DFT results

Task: estimate the HSE06 hybrid DFT result for B on Si's site with added H near the interface of HfO2/SiO2 on Si0.75Ge0.25(001) strained to Si (3.1 Å into the Si0.75Ge0.25 from interface 1, the upper (001) face of Si0.75Ge0.25 against SiO2) (remark: one site in one model; not checked against measurements).
Answer: binding energy (positive if bound) relative to interstitial H 6.6 Å into the Si0.75Ge0.25 (Fermi level at the VBM of Si0.75Ge0.25) 0.98 eV, binding energy (positive if bound) relative to interstitial H 6.6 Å into the Si0.75Ge0.25 (Fermi level at mid-gap of Si0.75Ge0.25) 0.98 eV and binding energy (positive if bound) relative to interstitial H 6.6 Å into the Si0.75Ge0.25 (Fermi level at the CBM of Si0.75Ge0.25) 0.15 eV